Task: estimate the PBEsol with spin–orbit coupling + Landauer transport result for Mo at the Σ3 (112)[1-10] symmetric tilt grain boundary (coherent twin) in bcc W (substituting for W, 2.71 solute atoms per nm²) (remark: the same calculation in r2SCAN missed its lab check on pure metals' clean boundaries; may not be converged).
Answer: segregation-induced change in GB specific resistance -0.020 fΩ m², Sharvin-corrected specific resistance 1.17 fΩ m², average reflection probability R 47.8 % and ballistic Landauer conductance per unit area 0.4080 ×10¹⁵ S/m²

Q: What does r2SCAN give for Pca2₁ Hf0.5Zr0.5O2 ((011) film, +3% biaxial strain, Hf16Zr16O64 SQS cell, homogeneous polarization switching via Pbcm with O crossing the cation planes) (remark: not checked against measurements)?
A: The ΔEsw (switching barrier) is 161.0 meV per formula unit and the spontaneous polarisation along c, taken as half the switched charge is 76.6 μC cm⁻².

Q: What does DD-RSH-CAM give for Pt at an interstitial site (Pt(i)) in ferroelectric NbLiO3 in #161 (remark: a lower state may be missing; spin-orbit coupling matters here, and is left out; less sure for a partly filled d or f shell; the guest may have taken a host atom's site; this method missed its lab check)?
A: The transition level (+5/+4) above Ev is 1.49 eV, the transition level (+5/+4) below Ec is 4.70 eV, the transition level (+2/0) above Ev is 4.22 eV and the transition level (+2/0) below Ec is 1.97 eV.

Q: What does HSE06 give for a pair made of a Ge atom occupying an Al lattice site and a Ge atom occupying an Al lattice site (GeAl–GeAl) in wurtzite AlN in #186 (charge -1, spin 1/2, about Cs symmetry, nucleus: Ge with 4 N at 1.88 to 2.01 Å, part of the defect and with the most spin) (remark: this charge is never the stable one)?
A: The ⁷³Ge quadrupolar coupling constant is -35.1 MHz, the asymmetry of the EFG tensor is 0.52, the integrated spin magnetization in the atom's Voronoi volume is 0.282 electrons, the PAW-sphere s spin population of the atom is 0.164 electrons, the Np↑ − Np↓ in the atom's PAW sphere is 0.055 electrons and the d-orbital spin population in the atom's PAW sphere is 0.012 electrons.